Computed values

At the DFT (PBEsol) level, intermetallic TiCoNi$_2$Al$_2$ [Amm2, No. 38] (+1.6% uniaxial strain along [010]) shows an atomic volume of 12.3 Å³ per atom. According to MACE-MPA-0 (machine-learned potential), the vanadium niobium carbide VNbC$_2$ [P-6m2, No. 187] has an atomic volume of 10.5 Å³ per atom. According to EAM (force field), NiCu4Al2 [R3m] (+1.5% biaxial strain in the (0001) plane) (remark: doubtful: it relaxed to a cell whose proportions differ from the given one's by over 8%) has an atomic volume of 13.4 Å³ per atom. According to RPBE, KLaHf2O6 [Amm2] has an atomic volume of 14.5 Å³ per atom.